First-principles data

r²SCAN+rVV10 gives Cmcm CaAg(001) on F-43m BAs(111)A, fit 3 a shortest distance across of 2.38 Å and an interface dipole of -1.97 eV.

r²SCAN+rVV10 predicts that Al (100) on top of NaBr (100) has a shortest distance across of 3.37 Å and an interface dipole of 0.341 eV.

r²SCAN+rVV10 predicts that hexagonal C (0001) on top of hexagonal Si3N4 (10-10) has a shortest distance across of 2.99 Å and an interface dipole of -0.555 eV.

r²SCAN+rVV10 gives Cu (111) on top of La2Pd2O5 (100) a shortest distance across of 2.01 Å and an interface dipole of 1.72 eV.

r²SCAN+rVV10 predicts that CoSi2 (110) on top of c-BN (100), lattice match 2 has a shortest distance across of 1.68 Å and an interface dipole of -3.04 eV.

r²SCAN+rVV10 gives Cmcm Zr3AlN(010) on 4H SiC(10-10) a shortest distance across of 2.23 Å and an interface dipole of -1.07 eV.

r²SCAN+rVV10 predicts that TiN (100) on top of NaN3 (11-20) has a shortest distance across of 2.47 Å and an interface dipole of 1.06 eV.

r²SCAN+rVV10 gives P-6m2 WN(0001) on I41/amd Mo2N(101), fit 2 a shortest distance across of 2.42 Å.

r²SCAN+rVV10 predicts that In (110) on top of Ag3PS4 (110) has a shortest distance across of 2.77 Å and an interface dipole of -0.688 eV.

r²SCAN+rVV10 gives VN (100) on top of cubic CdS (100) a shortest distance across of 2.31 Å and an interface dipole of -0.302 eV.

r²SCAN+rVV10 gives MnSb (10-10) on top of NaBr (110) a shortest distance across of 3.14 Å and an interface dipole of 1.00 eV.

r²SCAN+rVV10 predicts that cubic C (110) on top of InSe (0001) (P63/mmc) has a shortest distance across of 3.11 Å.

r²SCAN+rVV10 predicts that Ag (100) on top of ZnF2 (110) has a shortest distance across of 2.52 Å and an interface dipole of -0.774 eV.

r²SCAN+rVV10 gives Ag3Sn (001) on top of rhombohedral CuAlO2 (01-12) a shortest distance across of 2.42 Å and an interface dipole of 0.407 eV.

r²SCAN+rVV10 predicts that LuPd (100) on top of KF (100) has a shortest distance across of 2.10 Å and an interface dipole of 3.87 eV.

r²SCAN+rVV10 gives Fm-3m Ag(100) on P4/nmm PbBrF(001) a shortest distance across of 3.08 Å and an interface dipole of 0.0616 eV.

r²SCAN+rVV10 predicts that TiO2 (112) (I41/amd) on top of Cu3TaS4 (100) has a shortest distance across of 1.88 Å.

r²SCAN+rVV10 gives CoSi2 (110) on top of CaS (100) a shortest distance across of 2.56 Å and an interface dipole of 1.73 eV.

r²SCAN+rVV10 gives hexagonal La (0001) on top of BaF2 (111) a shortest distance across of 2.55 Å and an interface dipole of 1.74 eV.

r²SCAN+rVV10 gives TaTe4 (100) on top of TmN (100) a shortest distance across of 3.10 Å and an interface dipole of 1.16 eV.

r²SCAN+rVV10 predicts that Pt2Si (100) on top of Ba2PbO4 (001) has a shortest distance across of 1.63 Å and an interface dipole of 2.96 eV.

r²SCAN+rVV10 gives P213 RhSi(100) on P42/mnm ZnSb2O6(100) a shortest distance across of 1.63 Å and an interface dipole of -1.97 eV.

r²SCAN+rVV10 predicts that Ru (10-10) on top of BaWO4 (001), lattice match 2 has a shortest distance across of 2.02 Å and an interface dipole of 1.07 eV.

r²SCAN+rVV10 predicts that Zr2Si (101) on top of hexagonal GaN (10-10) has a shortest distance across of 2.09 Å and an interface dipole of -0.945 eV.

r²SCAN+rVV10 predicts that P63mc AlN(11-20) on Cmc21 Si2N2O(100), fit 3 has a shortest distance across of 1.75 Å.

r²SCAN+rVV10 predicts that Au (111) on top of BaF2 (111) has a shortest distance across of 2.59 Å and an interface dipole of 0.765 eV.

r²SCAN+rVV10 predicts that ScNi2 (100) on top of CaO (100) has a shortest distance across of 1.93 Å and an interface dipole of 2.86 eV.

r²SCAN+rVV10 gives Nb (110) on top of CaO (100), lattice match 2 a shortest distance across of 2.17 Å and an interface dipole of 3.59 eV.

r²SCAN+rVV10 predicts that ZnTe (110) on top of CrSi2 (10-10) has a shortest distance across of 2.48 Å.

r²SCAN+rVV10 predicts that MgBr2 (0001) on top of BP (111)A, lattice match 3 has a shortest distance across of 3.36 Å and an interface dipole of -0.179 eV.

r²SCAN+rVV10 predicts that Mo2N (001) on top of orthorhombic SrZrO3 (010) has a shortest distance across of 2.14 Å and an interface dipole of 0.944 eV.

r²SCAN+rVV10 predicts that Hf (0001) on top of hexagonal GaN (0001)B, lattice match 3 has a shortest distance across of 2.37 Å and an interface dipole of -0.106 eV.